DFT results

Q: What does r2SCAN+rVV10 give for N(O) substitutional point defect at the 180° domain wall with (010) wall plane in FE orthorhombic Pca2_1 Hf0.5Zr0.5O2 (with the tetragonal pattern kept and the polar layers in register, cations ordered in planes that alternate along c, at -1% biaxial strain across the polar axis, charge -1, defect at (0.25, 0.75, 0.25) of the non-polar parent's cell, 3-fold O site, one defect per 53 Å² of wall, wall moving with oxygen staying in its cation tetrahedron) (remark: not checked against measurements; the wall slides freely from some places; uncorrected for its images' field, which can attract the wall)?
A: The highest overall climb for the wall to pass the defect (easier direction) is 0.440 eV and the highest overall climb for the wall to pass the defect (harder direction) is 0.483 eV.